Simulation summary

Within r2SCAN meta-GGA, monoclinic Nb2O2(S2O5)(SO3)2 (space group Pc, #7) is found to have an enthalpy of formation of -1.7 eV atom⁻¹.